Calculated properties

crystal  space group  theory  electrons per atom (filled shells, Cs 5p)  band centre from the Fermi level (filled shells, Cs 5p) [eV]  electrons per atom (filled shells, Ce 5d)  electrons per atom (filled shells, Ce 4f)  band centre from the Fermi level (filled shells, Ce 4f) [eV]  electrons per atom (filled shells, Cl 3p)
Cs5Ce2Cl12  C2/m  r²SCAN+U  6.0  -7.20  1.8  1.0  -0.78  5.5